Computed values

At the LAK on r2SCAN geometries level, rutile GeO2:Si (P42/mnm) with Si_Ge on 6.25% of Ge sites, 2.2×10²¹ cm⁻³ (periodic array of neutral dopants, at the undoped r2SCAN lattice, no spin-orbit coupling) (remark: not checked against measurements) shows a CB group velocity divided by that of the pristine host, corrected for supercell folding and taken at the level one electron per impurity atom would reach of 0.99, an unfolded CB spectral weight at EF assuming 1 e⁻ per dopant of 98 %, a fraction of conduction-band weight on silicon at the level one electron per dopant would fill to of 1.0 % and a projection of the pristine host conduction band onto the atom the dopant replaces, at the Fermi energy assuming one electron per dopant of 3.4 %.
According to HSE06 on r2SCAN geometries, Si-doped BP (F-43m, 6.25% of P sites substituted, 2.7×10²¹ cm⁻³) (periodic array of neutral dopants, at the undoped r2SCAN lattice, no spin-orbit coupling) (remark: not checked against measurements) has a doped-to-undoped band velocity ratio at the Fermi surface, corrected for supercell band folding of 0.99, an unfolded spectral weight at the Fermi wave vector kF of 81 %, a Si character of the band at the Fermi surface of 7.5 % and a contribution of the replaced host atom to the band at the Fermi surface before doping of 3.6 %.
According to HSE06 on r2SCAN geometries, Sn-doped BP (F-43m, 3.12% of B sites substituted, 1.3×10²¹ cm⁻³) (periodic array of neutral dopants, at the undoped r2SCAN lattice, no spin-orbit coupling) (remark: not checked against measurements) has a doped-to-undoped band velocity ratio at the Fermi surface, corrected for supercell band folding of 1.01, an unfolded spectral weight at the Fermi wave vector kF of 77 %, a Sn character of the band at the Fermi surface of 7.1 % and a contribution of the replaced host atom to the band at the Fermi surface before doping of 1.2 %.
According to LAK on r2SCAN geometries, Si-doped BAs (F-43m, 6.25% of B sites substituted, 2.3×10²¹ cm⁻³) (periodic array of neutral dopants, at the undoped r2SCAN lattice, no spin-orbit coupling) (remark: not checked against measurements) has a doped-to-undoped band velocity ratio at the Fermi surface, corrected for supercell band folding of 0.99, an unfolded spectral weight at the Fermi wave vector kF of 97 %, a Si character of the band at the Fermi surface of 6.8 % and a contribution of the replaced host atom to the band at the Fermi surface before doping of 2.7 %.
According to DFT (r2SCAN), BAs:Te (F-43m, N_Te = 5.7×10²⁰ cm⁻³, 1.56% of As sites) (periodic array of neutral dopants, at the undoped r2SCAN lattice, no spin-orbit coupling) (remark: not checked against measurements) has a doped-to-undoped band velocity ratio at the Fermi surface, corrected for supercell band folding of 0.99, an unfolded spectral weight at the Fermi wave vector kF of 96 %, a Te character of the band at the Fermi surface of 4.6 % and a contribution of the replaced host atom to the band at the Fermi surface before doping of 0.9 %.
According to LAK on r2SCAN geometries, GaAs:B (F-43m, N_B = 6.9×10²⁰ cm⁻³, 3.12% of Ga sites) (periodic array of neutral dopants, at the undoped r2SCAN lattice, no spin-orbit coupling) (remark: not checked against measurements) has a CB group velocity divided by that of the pristine host, corrected for supercell folding and taken at the level one electron per impurity atom would reach of 0.97, an unfolded CB spectral weight at EF assuming 1 e⁻ per dopant of 83 %, a fraction of conduction-band weight on boron at the level one electron per dopant would fill to of 4.3 % and a projection of the pristine host conduction band onto the atom the dopant replaces, at the Fermi energy assuming one electron per dopant of 1.9 %.